DFT results

formula; symmetry; case; theory; DOS near EF (about ±0.2 eV) [states/eV per atom]
trigonal Al2Ru(10-10); P-3m1, no. 164; film thickness 9.9 Å; PBE; 0.613
fluorite-type CoSi2(110); -; film thickness 5.6 Å; r2SCAN; 0.465